First-principles data

| Formula | System | Functional | Remark | Mean phonon-defect scattering rate (2 THz) [ns⁻¹] | Mean phonon-defect scattering rate (3 THz) [ns⁻¹] | Mean phonon-defect scattering rate (4 THz) [ns⁻¹] | Mean phonon-defect scattering rate (6 THz) [ns⁻¹] | Mean phonon-defect scattering rate (8 THz) [ns⁻¹] | Mean phonon-defect scattering rate (12 THz) [ns⁻¹] |
|---|---|---|---|---|---|---|---|---|---|
| 4H-carborundum | Li dopant on a Si site (Li_Si), 4H polytype, quasi-cubic (k) Si site, neutral, 3 unpaired electrons, 1e20 defects/cm³ | HSE06 (partly with r²SCAN force constants) + T-matrix and Boltzmann transport | the same calculation in r2SCAN missed its lab check; leaves out scattering by the defect's spin or reorientation; the change in the bonds probably reaches beyond the atoms calculated; from a small supercell, whose images affect the defect strongly | 0.72 | 3.9 | 14 | 170 | 160 | 110 |